When the W monomer on Mo(110) with a quarter of the first-layer atoms replaced by Pb is calculated with transition-state theory on r²SCAN+rVV10 (remark: not checked against measurements; the adatom is metastable, as it's lower once it enters or rearranges the surface; the added element's arrangement is assumed; the prefactor is assumed, and may be tenfold off), the rate constant k_ex(25 °C) per path for exchange with a surface atom is 2.1e-16 s⁻¹, the rate constant k_ex(100 °C) per path for exchange with a surface atom is 9.7e-11 s⁻¹, the rate constant k_ex(250 °C) per path for exchange with a surface atom is 0.00027 s⁻¹ and the rate constant k_ex(400 °C) per path for exchange with a surface atom is 1.0 s⁻¹.

We ran transition-state theory on PBEsol with r²SCAN+rVV10's prefactor on Pt/Al(111) (single adatom, 1.5% biaxial compression) (remark: not checked against measurements; the prefactor is assumed, and may be tenfold off) and found that its rate constant k_ex(25 °C) per path for exchange with a surface atom is 11000 s⁻¹, its rate constant k_ex(100 °C) per path for exchange with a surface atom is 540000 s⁻¹, its rate constant k_ex(250 °C) per path for exchange with a surface atom is 4.4e+07 s⁻¹ and its rate constant k_ex(400 °C) per path for exchange with a surface atom is 5e+08 s⁻¹.

When the Co monomer on Ru(0001) with a quarter of the first-layer atoms replaced by Bi is calculated with transition-state theory on r²SCAN+rVV10 with PBEsol's prefactor (remark: not checked against measurements; the adatom is metastable, as it's lower once it enters or rearranges the surface; the slab's magnetism may be an artefact; the clean slab's structure differs between functionals; the added element's arrangement is assumed; the prefactor is assumed, and may be tenfold off), the rate constant k_ex(25 °C) per path for exchange with a surface atom is 18 s⁻¹, the rate constant k_ex(100 °C) per path for exchange with a surface atom is 3600 s⁻¹, the rate constant k_ex(250 °C) per path for exchange with a surface atom is 1.5e+06 s⁻¹ and the rate constant k_ex(400 °C) per path for exchange with a surface atom is 4.4e+07 s⁻¹.

When a single W adatom on Rh(110) is calculated with transition-state theory on r²SCAN+rVV10 with PBEsol's prefactor (remark: this method missed its lab check on barriers; the adatom is metastable, as it's lower once it enters or rearranges the surface; the slab's magnetism may be an artefact), the rate constant k_ex(25 °C) per path for exchange with a surface atom is 680000 s⁻¹, the rate constant k_ex(100 °C) per path for exchange with a surface atom is 1.3e+07 s⁻¹, the rate constant k_ex(250 °C) per path for exchange with a surface atom is 4.1e+08 s⁻¹ and the rate constant k_ex(400 °C) per path for exchange with a surface atom is 2.7e+09 s⁻¹.